[rVV10] Te8TiZr3 in R-3m: elastic tensor component C44 = 4.16 GPa, Hill-averaged Poisson ratio = 0.322
[HSE06+D3] H4IN in P4/nmm: elastic tensor component C44 = 5.98 GPa, Hill-averaged Poisson ratio = 0.246